DFT results

compound	case	method	remark	formation energy relative to 0.25 perovskite SrTiO$_{3}$ + 0.75 perovskite SrZrO$_{3}$ [meV per formula unit]
SrTiO$_{3}$–SrZrO$_{3}$ perovskite superlattice with (001) orientation	1:3 cation layers per repeat, no external stress	DFT (PBEsol)	not checked against measurements	46.8